Computed values

crystal  case  method  remark  magnitude of the cation off-centring relative to the anions, parallel to the surface, at the centre of the film [angstrom]  abs. OOP polar displacement, cations vs. anions, film center [angstrom]
unsupported (001) nanosheet comprising 6 cationic layers of t-HfO$_{2}$ (P42/nmc)  indices based on a 3.6 × 3.6 × 5.2 Å unit cell, Cl substituted for 1 O per 25 Å² on each face, 2 Cl per O removed  r2SCAN+rVV10  not checked against measurements; it may have no barrier to the lower form; only metastable  0.127  0.000